Computed values

r²SCAN predicts that the (10-11) surface plane of Sr<sub>2</sub>H<sub>3</sub>I in P-3m1, trigonal (top layer half a layer of H, then H and Sr<sub>2</sub>I) has a calculated surface bandgap E<sub>g</sub> of 2.65 eV.